Simulation summary

IrPtO4 [P-3m1] (+1.6% biaxial strain in the (0001) plane, other dimensions held) was studied in PBE+D3(BJ), where its average nearest-neighbor distance equals 2.048 Å, its minimum first-shell distance around O equals 2.038 Å and its d_max from O to its first coordination shell equals 2.057 Å.